DFT results

| Formula | Space group | System | Method | Surface energy [J/m²] |
|---|---|---|---|---|
| CsCuTeS3 | P2_13, #198 | (110)-oriented surface | r²SCAN+rVV10 | 0.26 |
| MgZrAs2 | R-3m, #166 | (10-17)-oriented surface | r2SCAN | 0.72 |